When LiAlTe2 (I-42d) is calculated with hybrid DFT (HSE06), the ΔEf is -0.86 eV atom⁻¹.
We ran rMS-RPBEl on a (110)-oriented surface of ordered Ta0.5Nb0.5W0.5Mo0.5 (F-43m) (film 6.8 angstroms in thickness) and found that its WF is 4.57 eV.
When Rh2BiPS2 (P21) is calculated with DFT (PBEsol) (remark: doubtful: two programs disagree under PBEsol), the electron effective mass is 0.45 mₑ.
When Ge6AsNO8F6 (R3) is calculated with hybrid DFT (HSE06), the calculated band gap is 3.53 eV.
When CoRu3Cu2Al6 (I4mm) is calculated with PET-OMat-S (machine-learned potential), the G_VRH is 90.04 GPa, the Young's modulus (Voigt–Reuss–Hill average) is 227.8 GPa, the highest Γ-point phonon frequency of the simulation cell is 388.9 cm^-1, the formation energy referenced to the P4/mmm phases of Ru2CuAl3 and Co2CuAl3 is 5.525 meV atom⁻¹, the νH is 0.265 and the longitudinal sound speed in the polycrystalline material is 6.416 km/s.
When the neutral F interstitial (F_i) in Mg2CuAs2O8 (P-1) (calculated in a cell of 26 atoms) is calculated with hybrid DFT (HSE06) (remark: doubtful), the calculated widest gap in the density of states around EF is 2.350 eV.
When a neutral vacant Ir site (VIr) in IrSn4 (C2/m) (in the iridium-rich limit, using a cell of 30 atoms) is calculated with r²SCAN+SOC (remark: doubtful: it includes the strain energy of another functional's geometry), the formation energy E_f is 1.86 eV.
In experiments on undoped WO3 (P21/c), the band gap is 2.7 eV. When Sn replacing W (SnW) in WO3 (P-421m) (1/8 substitution) is calculated with EV93 (remark: doubtful: the moment doesn't fit the electron count, so bands are partly filled on this k-mesh), the calculated widest gap in the density of states around EF is 2.083 eV and the calculated energy of the lowest unoccupied state relative to the highest occupied state is 0.000 eV.